Calculated properties

## hydroxylated anatase TiO2(001), with 4.7 terminal OH per nm², reaction O-H* + MgCp2 → O-Mg(C5H5)* + CpH (first ligand exchange), 1.28 nm² cell
r²SCAN+rVV10 results
d_Mg-O (new bond, final state): 1.99 Å